| Crystal | Case | Method | Remark | Enthalpy relative to the separated reactants at 298 K [kJ mol⁻¹] |
|---|---|---|---|---|
| reactant complex of the gas-phase oxidative addition Rh(EtCp)(CO) + PH3 → RhH(EtCp)(PH2)(CO) | multiplicity: singlet | PBE0-D3(BJ)//ωB97X-D3(BJ) | not checked against measurements | -200.4 |
| product complex of the gas-phase abstraction Pt(acac)2 + O → Pt(CH3C(O)CHC(CH2)O)(acac) + OH | triplet; acac: acetylacetonate | PBE0-D3(BJ)//ωB97X-D3(BJ) | not checked against measurements | -128.7 |
| encounter complex in the gas-phase protolytic reaction of ScCl3 with PH3 yielding Sc(PH2)Cl2 and HCl | multiplicity: singlet | r2SCAN-D4//ωB97X-D3(BJ) | not checked against measurements | -89.1 |
| post-reaction complex of the abstraction VCl4 + SiCl3 → VCl3 + SiCl4 in the gas phase | triplet spin state | ωB97M-V//ωB97X-D3(BJ) | not checked against measurements | -253.4 |
| reactant complex of the gas-phase abstraction Sc(Me-amd)Cp2 + CH3 → Sc(CH3NC(CH3)NCH2)Cp2 + CH4 | doublet; Me-amd: N,N'-dimethylacetamidinate | PBE0-D3(BJ)//ωB97X-D3(BJ) | not checked against measurements | -6.0 |
| product complex of the gas-phase ligand exchange Zr(N(CH3)2)4 + AlH3 → ZrH(N(CH3)2)3 + AlH2(N(CH3)2) | multiplicity: singlet | ωB97M-V//ωB97X-D3(BJ) | not checked against measurements | -179.4 |
| the reactant complex of the gas-phase protolysis Hf(N(CH3)2)3Cp + CH3OH → Hf(N(CH3)2)2(CH3O)Cp + HN(CH3)2 | singlet | r2SCAN-D4//ωB97X-D3(BJ) | not checked against measurements | -31.4 |
| WBr5·(CH3)3CNH2 adduct preceding gas-phase protolysis to W((CH3)3CNH)Br4 and HBr | S = 1/2 | PW6B95-D3(BJ)//ωB97X-D3(BJ) | not checked against measurements; strong spin-orbit coupling is left out | -119.7 |
| intermediate of the gas-phase reaction Si(OCH3)3(CH2CH2CH3) + Si(OH)(OSiH3)3 -> Si(OH)(OCH3)2(CH2CH2CH3) + Si(OCH3)(OSiH3)3 | singlet, with both the old and the new bonds; second reactant: a molecular model of a lone silanol; surface modeled: silica | PW6B95-D3(BJ)//ωB97X-D3(BJ) | not checked against measurements | 31.6 |
| gas-phase intermediate on the protolysis route from PtF6 + CH3CH2OH to Pt(CH3CH2O)F5 + HF | triplet, whose only reacting bonds are the old Pt-F and the new H-F | r2SCAN-D4//ωB97X-D3(BJ) | not checked against measurements; strong spin-orbit coupling is left out | -12.9 |
| intermediate of the gas-phase reaction Ru(cyclo[CHCHCHCHN])(EtCp) + Si(CH3)(OSiH3)3 → Ru(cyclo[CHCHCHCHN])(CH3) + Si(OSiH3)3(cyclo[C(CH2CH3)CHCHCHCH]) | singlet, whose only reacting bonds are the old Ru-C and the new Ru-C; second reactant: a molecular model of a methyl; surface modeled: a low-k organosilicate | PW6B95-D3(BJ)//ωB97X-D3(BJ) | not checked against measurements | 185.7 |
| encounter complex for gas-phase conversion of HfH(CH3O)3 and AlH3 into HfH2(CH3O)2 and AlH2(CH3O) by ligand exchange | multiplicity: singlet | ωB97M-V//ωB97X-D3(BJ) | not checked against measurements | -122.1 |